Compound  Symmetry  System  Functional  Result
Sr2Ga2Al  C2/m  Cu substituting for Ga (9-fold site), 1 in 12  HSE03  DOS near EF (about ±0.4 eV) 0.431 states/eV per atom
RuCo2PtAl4  R-3m, no. 166  neutral antisite Ru on the Pt sublattice, 32-atom cell  r²SCAN  DOS near EF (about ±0.4 eV) 0.257 states/eV per atom
Ti4Cu2O  Fd-3m, no. 227  -  DFT-LDA  DOS near EF (about ±0.4 eV) 0.987 states/eV per atom; maximum spin magnetic moment on a single atom 0.000 μ_B
SrCaGaSi  Amm2, no. 38  W substitutional on Ca, 1 in 7  rev-vdW-DF2  DOS near EF (about ±0.4 eV) 0.556 states/eV per atom
δ-Al3Ni2  -  Bi substitutional on Al (6-fold site), 1 in 18  BEEF-vdW  DOS near EF (about ±0.4 eV) 0.287 states/eV per atom
Mn3GeC  Pm-3m, no. 221  -  GGA-PBEsol  DOS near EF (about ±0.4 eV) 0.738 states/eV per atom; spin polarization P close to the Fermi level -26.71 %; maximum spin magnetic moment on a single atom 0.892 μ_B
anti-CdI2-type dititanium oxide  -  B substitutional on O, 1 in 9  r2SCAN+D3(BJ)  DOS near EF (about ±0.4 eV) 0.454 states/eV per atom
TaWCo9Cu  R3m  Zr substituting for Ta, 1 in 4  GGA-PBEsol  DOS near EF (about ±0.4 eV) 1.088 states/eV per atom; spin polarization P close to the Fermi level -45.02 %; total spin magnetic moment of the cell 33.58 μ_B; maximum spin magnetic moment on a single atom 1.318 μ_B
Ti2Co3Ni4Al5  P4mm, no. 99  -  vdW-DF  DOS near EF (about ±0.4 eV) 0.697 states/eV per atom
LaScHfPt2  I-4m2, no. 119  Zr substitutional on Hf, 20% Zr  HSE  DOS near EF (about ±0.4 eV) 0.710 states/eV per atom
Au13Cu3  Amm2  Hg substituting for Au (site 4 of 7), 1 in 26  GGA-PBEsol  DOS near EF (about ±0.4 eV) 0.282 states/eV per atom
Sc3PdGa5  P-62m, no. 189  -  r²SCAN  DOS near EF (about ±0.4 eV) 0.265 states/eV per atom